Compound & Symmetry & Method & Atomic volume [Å³/atom] \\
\hline
Hg₂AsF & P6̄m2, no. 187 & PET-MAD-S 1.6 (machine-learned potential) & 23 \\
V₂TiHfO₈ & Cmm2, no. 35 & r2SCAN meta-GGA & 11 \\